1. a free-standing (101) film of 5 cation layers cut from tetragonal (P42/nmc) ZrO2, indexed on a 3.6 × 3.6 × 5.2 Å cell, with 3 H2O taken up on each face per 45 Å² cell: one-shot HSE06 on r2SCAN+rVV10 orbitals and geometries (remark: not checked against measurements; sensitive to the arrangement of H; the k-mesh can miss a band edge) energy from the valence band maximum to the vacuum level (average of both surfaces) 7.25 eV, mean electron affinity of the two faces 1.27 eV, calculated bandgap (counting any surface states) 6.0 eV